DFT results

According to PET-OMAD-S+D3(BJ) (machine-learned potential), Mg2LaZnAs3 [P6_3/mmc, No. 194] (remark: without LO-TO splitting) has a highest zone-center phonon frequency of 345 cm-1.

According to PET-OMat-S (machine-learned potential), Y4C3 [I-43d, No. 220] (remark: without LO-TO splitting) has a highest zone-center phonon frequency of 484 cm-1.

At the DFT (PBEsol) level, TaRhCoPt [Pmmm, No. 47] (remark: without LO-TO splitting) shows a highest zone-center phonon frequency of 228 cm-1.

According to PET-OMat-S (machine-learned potential), Co2Pd2Fe [I4mm, No. 107] (remark: without LO-TO splitting) has a highest zone-center phonon frequency of 238 cm-1.